DFT results

β-Si3N4(0001) with 6.0 OH and 6.0 NH per nm², carrying the product of O-H* + MoOF4 → O-MoOF3* + HF, reaction MoOF3* + H2 → MoHOF2* + HF, 1.50 nm² periodic slab, gas held at 10 Pa | transition-state theory on HSE06-D3(BJ)//r2SCAN+rVV10 (remark: not checked against measurements; the precursor's own reaction is doubtful; the slab has a lower form) | Ea(from adsorbed state, 250 °C) in the Arrhenius rate law: 1.58 eV | log10 of the forward rate constant from the adsorbed state (s⁻¹) at 250 °C: -4.4 | log10 kr (reverse reaction, kr in s⁻¹) at 250 °C: 5.4 | Arrhenius activation energy for product desorption into the gas phase at 250 °C: 0.53 eV | log10 of the desorption rate constant of the gaseous product in s⁻¹ at 250 °C: 11.3 | log10 of the reaction probability per impingement at T = 250 °C: -17.6
a-SiO2 with an OH site density of 4.1 sites/nm², reaction O-H* + InCp → O-In* + CpH (InCp = (cyclopentadienyl)indium) at a full inhibitor layer of (dimethylamino)trimethylsilane (bound by SiMe3(NMe2) + H* → SiC3H9* + C2H7N; 2.8 per nm²), less one molecule per cell,, 1.45 nm² periodic slab, gas held at 10 Pa | transition-state theory on ωB97M-V//r2SCAN+rVV10 (remark: not checked against measurements; one patch of a glass that a learned potential made; the slab has a lower form; with estimated vibrations) | Ea(from adsorbed state, 250 °C) in the Arrhenius rate law: 1.00 eV | log10 of the forward rate constant from the adsorbed state (s⁻¹) at 250 °C: 3.2 | log10 kr (reverse reaction, kr in s⁻¹) at 250 °C: 4.7 | Arrhenius activation energy for product desorption into the gas phase at 250 °C: 0.43 eV | log10 of the desorption rate constant of the gaseous product in s⁻¹ at 250 °C: 11.7 | log10 of the reaction probability per impingement at T = 250 °C: -7.6